Computed values

Within AM05, rocksalt indium phosphide (#225) (ε_biax = -0.5% in the (001) plane) is found to have an electronic density of states near the Fermi level (within about 0.2 eV) of 0.545 states/eV per atom, an average Fermi velocity of 7.350 10⁵ m/s, an elastic strain energy of 0.501 meV/atom and a mean in-plane stress σ_∥ (positive = tensile) of -0.906 GPa. Within DFT (r2SCAN), tetragonal Zn5In2S8 (#119) (+0.8% uniaxial deformation along [110]) is found to have an atomic volume of 22 Å³ per atom. rhombohedral titanium(III) sulfide (Ti2S3) (#148) (ε = +3% along [11-20], all other strain components zero) was studied in PET-OMAD-S (machine-learned potential), where its elastic strain energy equals 6.640 meV/atom and its uniaxial tensile stress (negative in compression) equals 4.157 GPa. Ba3Cd4Ge2 (C2/m) (on the lattice of Ba3Zn4Ge2) was studied in DFT-PBEsol, where its electronic density of states near the Fermi level (within about 0.2 eV) equals 0.590 states/eV per atom. Within PBEsol+SOC, RuPt2Ni2Al5 (P4mm) is found to have an electronic density of states near the Fermi level (within about 0.2 eV) of 0.383 states/eV per atom. Within DFT-PBEsol, tetragonal Cr2Ru3Cu (#123) is found to have an atomic volume of 13 Å³ per atom. Within SevenNet-l3i5 (machine-learned potential), monoclinic FePt3Ni8 (#10) is found to have an atomic volume of 12 Å³ per atom. Co2PtAl4 (R3m) (R3m order with 75% unlike pairs) was studied in DFT-PBEsol, where its calculated E_g equals 0.0 eV. Within hybrid DFT (HSE06), Al4SnGeTe2 (I-4) (+2.4% uniaxial strain along [110]) is found to have a calculated E_g (direct) of 1.376 eV, a harmonic mean of the directional hole effective masses of 0.226 mₑ, an elastic strain energy of 3.866 meV/atom and a uniaxial tensile stress (negative in compression) of 1.778 GPa. triclinic AgAu5In4Sb4 (#2) (+1.5% biaxial strain in (100), no Poisson relaxation) was studied in DFT (r2SCAN), where its average nearest-neighbor distance ⟨d_NN⟩ equals 2.774 angstrom, its shortest bond length from In to its first coordination sphere equals 2.801 angstrom and its maximum first-shell In–neighbour separation r_max equals 2.960 angstrom. monoclinic In2AlP2As (#8) was studied in LAK (remark: doubtful: it includes the strain energy of another functional's geometry), where its E_f equals -0.5 eV atom⁻¹. trigonal yttrium(III) selenide (Y2Se3) (#164) (strained +0.75% in shear between [1-100] and [0001]) was studied in G0W0+BSE, where its median ħω of optical transitions equals 4.804 eV. Within DFT (r2SCAN), tetragonal Pt4Ag2InGa (#123) (ε_biax = -2% in the (001) plane) is found to have an electronic density of states near the Fermi level (within about 0.4 eV) of 0.277 states/eV per atom, an elastic strain energy of 7.634 meV/atom and a mean in-plane stress σ_∥ (positive = tensile) of -3.587 GPa. Within r2SCAN+D3(BJ), C6H2F2N2O (P212121) (remark: doubtful) is found to have a m_e* of 4.20 mₑ. C14H4S12 (P21) was studied in r2SCAN+D3(BJ), where its calculated E_g (direct) equals 1.378 eV. cubic Ti3SiC (#221) was studied in rSCAN, where its calculated E_g equals 0.0 eV.